DFT results

WSTe (R3m), on the lattice of ReSTe; PBE+D3(BJ); calculated electronic band gap: 0.67 eV
SnSi<sub>3</sub>Ge<sub>4</sub> (Pmm2), +1% biaxial strain in the (001) plane; PBE0@PBE (remark: doubtful: the step to a band edge, which was taken from another method's bands, may not hold here); calculated electronic band gap: 1.34 eV
rock-salt KBr (Fm-3m); PBE; calculated electronic band gap: 4.31 eV; vs measured: band gap 7.4 eV
SeO<sub>2</sub> (selenium(IV) oxide) (P4<sub>1</sub>2<sub>1</sub>2); PBE0@PBE; calculated electronic band gap: 4.34 eV
Si2N2O (Cmc21), +2% biaxial strain in the (001) plane; HSE06@PBE; calculated electronic band gap: 6.22 eV
Mg<sub>2</sub>Hg<sub>3</sub>Zn<sub>3</sub>S<sub>8</sub> (magnesium mercury zinc sulfide) (P3m1), -2% biaxial strain in the (0001) plane; HSE06@PBE; calculated electronic band gap: 1.19 eV
Cd<sub>2</sub>SeS (P4/mmm); rev-vdW-DF2; calculated electronic band gap: 0.00 eV
YAgTe<sub>2</sub> (yttrium silver telluride) (P-42<sub>1</sub>m), +2% uniaxial strain along [110]; PBE0@PBE; calculated electronic band gap: 2.26 eV